{"compound": "cubic PuBi", "space_group": "Fm-3m", "method": "r²SCAN+rVV10", "mean Bader basin volume (Pu) [Å³]": 24.9, "mean Bader basin volume (Bi) [Å³]": 42.3}
{"compound": "Ti2Pt2InBi", "space_group": "I-42d", "method": "r2SCAN", "mean Bader basin volume (Ti) [Å³]": 11.6, "mean Bader basin volume (Pt) [Å³]": 27.0, "mean Bader basin volume (In) [Å³]": 20.1, "mean Bader basin volume (Bi) [Å³]": 25.7}
{"compound": "tetragonal La2Pt3Ga4Al", "space_group": "P-4m2", "method": "r2SCAN", "mean Bader basin volume (La) [Å³]": 21.4, "mean Bader basin volume (Pt) [Å³]": 25.5, "mean Bader basin volume (Ga) [Å³]": 16.4, "mean Bader basin volume (Al) [Å³]": 11.8}
{"compound": "monoclinic Ba2Ir2In", "space_group": "C2/c", "method": "r2SCAN", "mean Bader basin volume (Ba) [Å³]": 26.6, "mean Bader basin volume (Ir) [Å³]": 28.8, "mean Bader basin volume (In) [Å³]": 25.1}
{"compound": "tetragonal Y5AuZn2", "space_group": "I4/mcm", "method": "r2SCAN", "mean Bader basin volume (Y) [Å³]": 20.0, "mean Bader basin volume (Au) [Å³]": 43.9, "mean Bader basin volume (Zn) [Å³]": 30.4}
{"compound": "tetragonal Sc2Ti2Sn2O", "space_group": "I4/mmm", "method": "r2SCAN", "mean Bader basin volume (Sc) [Å³]": 12.4, "mean Bader basin volume (Ti) [Å³]": 12.0, "mean Bader basin volume (Sn) [Å³]": 35.4, "mean Bader basin volume (O) [Å³]": 10.8}
{"compound": "tetragonal K2YbP4O12", "space_group": "I-4", "method": "r2SCAN", "mean Bader basin volume (K) [Å³]": 18.9, "mean Bader basin volume (Yb) [Å³]": 14.9, "mean Bader basin volume (P) [Å³]": 2.9, "mean Bader basin volume (O) [Å³]": 16.0}
{"compound": "tetragonal Sc2Mg2Ag2AuTl", "space_group": "P-4m2", "method": "r2SCAN", "mean Bader basin volume (Sc) [Å³]": 11.8, "mean Bader basin volume (Mg) [Å³]": 6.3, "mean Bader basin volume (Ag) [Å³]": 27.1, "mean Bader basin volume (Au) [Å³]": 32.5, "mean Bader basin volume (Tl) [Å³]": 33.3}
{"compound": "tetragonal Ti3Zn2Al", "space_group": "P4/mmm", "method": "r2SCAN", "mean Bader basin volume (Ti) [Å³]": 12.4, "mean Bader basin volume (Zn) [Å³]": 18.5, "mean Bader basin volume (Al) [Å³]": 19.6}
{"compound": "Ba2CeNpS6", "space_group": "P21/c", "method": "r²SCAN+rVV10", "mean Bader basin volume (Ba) [Å³]": 27.5, "mean Bader basin volume (Ce) [Å³]": 18.2, "mean Bader basin volume (Np) [Å³]": 18.7, "mean Bader basin volume (S) [Å³]": 31.3}
{"compound": "hexagonal Mg2Co3Ga", "space_group": "P63/mmc", "method": "r2SCAN", "mean Bader basin volume (Mg) [Å³]": 5.7, "mean Bader basin volume (Co) [Å³]": 17.9, "mean Bader basin volume (Ga) [Å³]": 17.9}
{"compound": "orthorhombic ordered HfGa0.5Al0.5", "space_group": "Amm2", "method": "r2SCAN", "mean Bader basin volume (Hf) [Å³]": 17.1, "mean Bader basin volume (Ga) [Å³]": 22.8, "mean Bader basin volume (Al) [Å³]": 16.9}
{"compound": "tetragonal CaCu8As4", "space_group": "I4/m", "method": "r2SCAN", "mean Bader basin volume (Ca) [Å³]": 15.1, "mean Bader basin volume (Cu) [Å³]": 12.2, "mean Bader basin volume (As) [Å³]": 22.4}
{"compound": "orthorhombic Ca2RuPdSn4", "space_group": "Amm2", "method": "r2SCAN", "mean Bader basin volume (Ca) [Å³]": 14.2, "mean Bader basin volume (Ru) [Å³]": 23.4, "mean Bader basin volume (Pd) [Å³]": 23.1, "mean Bader basin volume (Sn) [Å³]": 26.4}
{"compound": "monoclinic Na2Cr2VTe6", "space_group": "C2/m", "method": "r²SCAN+rVV10", "mean Bader basin volume (Na) [Å³]": 10.2, "mean Bader basin volume (Cr) [Å³]": 12.1, "mean Bader basin volume (V) [Å³]": 11.9, "mean Bader basin volume (Te) [Å³]": 40.5}
{"compound": "rhombohedral RhTi3S6", "space_group": "R-3", "method": "r2SCAN", "mean Bader basin volume (Rh) [Å³]": 14.3, "mean Bader basin volume (Ti) [Å³]": 8.9, "mean Bader basin volume (S) [Å³]": 21.9}
{"compound": "orthorhombic VW2Si6", "space_group": "C222", "method": "r2SCAN", "mean Bader basin volume (V) [Å³]": 9.6, "mean Bader basin volume (W) [Å³]": 15.1, "mean Bader basin volume (Si) [Å³]": 13.0}
{"compound": "cubic La12GeSi6", "space_group": "Im-3", "method": "r2SCAN", "mean Bader basin volume (La) [Å³]": 29.1, "mean Bader basin volume (Ge) [Å³]": 43.9, "mean Bader basin volume (Si) [Å³]": 28.3}
{"compound": "LaCo2In", "space_group": "Pmma", "method": "r2SCAN", "mean Bader basin volume (La) [Å³]": 23.3, "mean Bader basin volume (Co) [Å³]": 14.7, "mean Bader basin volume (In) [Å³]": 27.9}
{"compound": "monoclinic C15H16N2O6", "space_group": "P21", "method": "r²SCAN+rVV10", "mean Bader basin volume (C) [Å³]": 8.5, "mean Bader basin volume (H) [Å³]": 5.9, "mean Bader basin volume (O) [Å³]": 16.2, "mean Bader basin volume (N) [Å³]": 10.2}
{"compound": "PtGa5", "space_group": "P21/m", "method": "r2SCAN", "mean Bader basin volume (Pt) [Å³]": 22.3, "mean Bader basin volume (Ga) [Å³]": 16.5}
{"compound": "monoclinic Sc8ZnC4", "space_group": "C2/m", "method": "r2SCAN", "mean Bader basin volume (Sc) [Å³]": 13.1, "mean Bader basin volume (Zn) [Å³]": 39.0, "mean Bader basin volume (C) [Å³]": 19.6}
{"compound": "hexagonal CePd2Ga3", "space_group": "P6/mmm", "method": "r2SCAN", "mean Bader basin volume (Ce) [Å³]": 20.9, "mean Bader basin volume (Pd) [Å³]": 18.7, "mean Bader basin volume (Ga) [Å³]": 16.5}
{"compound": "tetragonal Ca2Sc2CBi2", "space_group": "I4/mmm", "method": "r2SCAN", "mean Bader basin volume (Ca) [Å³]": 15.0, "mean Bader basin volume (Sc) [Å³]": 11.5, "mean Bader basin volume (C) [Å³]": 19.6, "mean Bader basin volume (Bi) [Å³]": 49.0}